1. C22H38Cl2O8P2Pt (P-1): r²SCAN+rVV10 cohesive energy with spin-orbit coupling 4.42 eV/atom
2. Li2Pb3ZrSe6 (C2/m): r²SCAN+rVV10 energy above hull 45 meV/atom, cohesive energy 3.95 eV/atom, density 6.68 g/cm³, formation energy with spin-orbit coupling -1.004 eV/atom
3. LaY2Ir9 (R-3m): DFT-HSE06 theoretical band gap 0.00 eV
4. ordered Hg0.5Cd0.5S (Pna21): r²SCAN+rVV10 hole mass (along a) 0.93 m_e, hole mass (along b) 0.93 m_e, hole mass (along c) 1.4 m_e
5. Li2PdBr6 (P-31m): r²SCAN+rVV10 shifted to the HSE06 gap theoretical onset above band gap 0.18 eV, onset of direct absorption at 10 per μm 2.24 eV, direct absorption at 589 nm 0.00 per μm, efficiency of an ideal solar cell 0.5 μm thick by direct absorption 17.2 %
6. Rb3AgF6 (P21/c): DFT-r2SCAN magnetic moment 0.00 μB per atom
7. Ca2Pt4CuGa3 (P-4m2): DFT-r2SCAN shear modulus 33.5 GPa, Young's modulus 92.0 GPa, Poisson ratio 0.37, density 10.3 g/cm³, hydrostatic bulk modulus 120 GPa, universal anisotropy index 0.31
8. Sr2CeThAs4 (P2/m): r²SCAN + SOC valence spin splitting 0.00 meV, valence spin splitting coefficient α 0.00 eV Å, conduction spin splitting 0.00 meV, conduction spin splitting coefficient α 0.00 eV Å
9. CsLi2(SH)3 (P21/m): DFT-r2SCAN electrons per atom (filled shells, Cs 5p) 6.0, band centre from the valence band top (filled shells, Cs 5p) -7.40 eV, electrons per atom (filled shells, H 1s) 0.6, band centre from the valence band top (filled shells, H 1s) -5.37 eV, electrons per atom (filled shells, S 3p) 5.0, band centre from the valence band top (filled shells, S 3p) -1.48 eV
10. Na3Y2PuO6 (C2/m): DFT-r2SCAN formation energy -2.93 eV per atom
11. Mg3Pt12Cu (P4/mmm): DFT-r2SCAN interband ε2 (3 eV) 12, interband ε2 (5 eV) 4.7
12. CaLaB5O10 (P21/c): DFT-HSE06 theoretical band gap 7.30 eV
13. Y2ScAu2 (P4/mbm): DFT-r2SCAN electrons per atom (filled shells, Y 4d) 2.2, band centre from the Fermi level (filled shells, Y 4d) -2.16 eV, electrons per atom (filled shells, Sc 3d) 1.7, band centre from the Fermi level (filled shells, Sc 3d) -1.10 eV, electrons per atom (filled shells, Au 5d) 9.5, band centre from the Fermi level (filled shells, Au 5d) -5.17 eV
14. C19H18O2 (Cc): r²SCAN+rVV10 shifted to the HSE06 gap onset of direct absorption at 1 per μm 3.93 eV, theoretical onset above band gap 0.04 eV, onset of direct absorption at 10 per μm 3.98 eV, direct absorption at 589 nm 0.00 per μm, efficiency of an ideal solar cell 0.5 μm thick by direct absorption 0.1 %
15. Sr2HfCl8 (C2/m): r²SCAN+rVV10 quadrupole coupling size (Hf) 1221 MHz, highest NQR line (Hf) 261 MHz
16. Sc5Zr3 (Pmm2): DFT-r2SCAN volume 24.2 Å³ per atom
17. Fe15O16 (C2/m): r²SCAN+U theoretical band gap 1.43 eV
18. CaY2Te4 (Imma): DFT-HSE06 theoretical band gap 1.19 eV
19. Zr3Pt12Ga (P4/mmm): DFT-r2SCAN states at Fermi level with spin-orbit coupling 0.29 per eV per atom
20. KBa2Al2F11 (I4/mmm): DFT-r2SCAN theoretical band gap 8.26 eV
21. Ag3Mg2RuO6 (C2/m): DFT-r2SCAN (remark: elastically unstable) density 6.74 g/cm³
22. Ra3Sc2S6 (I4/mmm): r²SCAN+rVV10 volume 28.7 Å³ per atom
23. MnAgZn6 (P4/mmm): DFT-r2SCAN site moments (Mn) 3.58 μB
24. CsReBrCl3 (Ama2): r²SCAN+rVV10 elastic constant (C11) 26.8 GPa, elastic constant (C12) 15.6 GPa, elastic constant (C13) 12.2 GPa, elastic constant (C22) 29.0 GPa, elastic constant (C23) 11.1 GPa, elastic constant (C33) 30.5 GPa